DD-RSH-CAM gives Zn_C in silicon carbodiimide nitride in Aea2, orthorhombic a distance from the Zn atom to its nearest neighbour, N (charge +3) of 1.90 Å, a displacement of the Zn atom from the lattice site (charge +3) of 1.82 Å, a distance from the Zn atom to its nearest neighbour, N (charge +2) of 1.92 Å, a displacement of the Zn atom from the lattice site (charge +2) of 1.61 Å, a distance from the Zn atom to its nearest neighbour, N (charge +1) of 1.89 Å and a displacement of the Zn atom from the lattice site (charge +1) of 1.49 Å.